{"compound": "cubic SnPdPtMg", "space_group": "F-43m", "method": "SevenNet-l3i5 (machine-learned potential)", "remark": "without LO-TO splitting", "highest optical phonon frequency at Γ [cm^-1]": 217}
{"compound": "hexagonal CuCaSb", "space_group": "P63/mmc", "method": "AM05", "remark": "without LO-TO splitting", "highest optical phonon frequency at Γ [cm^-1]": 233}
{"compound": "trigonal Cu2MgBaP2", "space_group": "P-3m1", "system": "+0.5% biaxial strain in the (11-20) plane", "method": "r2SCAN", "average DOS within approximately ±0.2 eV of the Fermi level [states/eV per atom]": 0.085, "strain energy [meV atom⁻¹]": 0.462, "direction-averaged in-plane stress σip (positive for tension) [GPa]": 0.771}
{"compound": "trigonal InLiCs2F6", "space_group": "P-3m1", "method": "LDA", "enthalpy of formation [eV/atom]": -2.92}